Simulation summary

Compound & Space group & Functional & Calculated band gap [eV] & measured \\
\hline
K3NaBi2 & P-3m1 & HSE06 with spin-orbit coupling & 0.00 & - \\
Cd3Mg2S5 & Imm2 & hybrid DFT (HSE06) & 2.92 & - \\
InNbO3 & Pca21 & r2SCAN+rVV10 & 0.22 & - \\
FeHfNiO5 & P-1 & r2SCAN+U & 1.23 & - \\
K2MnTe2 & Ibam & hybrid DFT (HSE06) & 3.30 & - \\
FeMn2V3 & Pm & DFT (r2SCAN) & 0.00 & - \\
B9Bi2S9 & P-1 & hybrid DFT (HSE06) & 0.69 & - \\
CdCs2Ge4 & F-43m & r2SCANh & 1.57 & - \\
Mg5O6V & P4/mmm & hybrid DFT (HSE06) & 2.50 & - \\
AsNiSb & Cc & HSEsol & 0.78 & - \\
PtF2 (platinum difluoride) & P21/c & hybrid DFT (HSE06) & 1.95 & - \\
BeIrMn2Pd2 & Pm & DFT (r2SCAN) & 0.00 & - \\
GaIr4Mn & P-3m1 & DFT (r2SCAN) & 0.00 & - \\
GaInSe2 & Pm & r2SCAN+rVV10 & 0.98 & - \\
CdAs2 (cadmium diarsenide) & I4122 & hybrid DFT (HSE06) & 0.92 & band gap 1.0 eV (298 K) \\
Sb14B19N19Te14S7 & P3 & hybrid DFT (HSE06) & 1.11 & - \\